First-principles data

Crystal  Case  Theory  Remark  Ga 2p3/2 core-level binding energy (CLBE, from the surface's pre-adsorption vacuum level, aligned to one measured peak) [eV]
bare β-Ga2O3 (010) surface  surface Ga atom (bonded to 3 O, and to Cl of the adsorbate; 0.1 Å above the adsorbate-free surface's top heavy atom; Ga-O 1.81 to 1.91 Å, Ga-adsorbate Cl 2.22 Å) beside reacted ZrCl4 (split into Cl3Zr (on Ga and O) and Cl (on Ga)), 0.73 nm⁻² coverage  PBEsol ΔSCF on r2SCAN+rVV10 geometries  its lab check passed, but had no case like this; the surface is metastable, as it has a lower form; its calibration, in a metal, may not carry over; other products may be lower  1123.57
bare GaN (10-10) substrate  surface Ga atom (bonded to 3 N, and to N of the adsorbate; level with the adsorbate-free surface's top heavy atom; Ga-N 1.86 to 1.96 Å, Ga-adsorbate N 2.01 Å) beside intact adsorbed Sn(NMe2)4, 1.01 nm⁻² coverage  HSE06 ΔSCF on r2SCAN+rVV10 geometries  its lab check passed, but had no case like this; its calibration, in a metal, may not carry over  1121.53
bare GaAs (110) substrate  surface Ga atom (bonded to 2 As, and to O of the adsorbate; 0.6 Å below the adsorbate-free surface's top heavy atom) beside adsorbed atomic O, 0.74 nm⁻² coverage  PBEsol ΔSCF on r2SCAN+rVV10 geometries  its lab check passed, but had no case like this; its calibration, in a metal, may not carry over; a bond of the surface opens  1121.94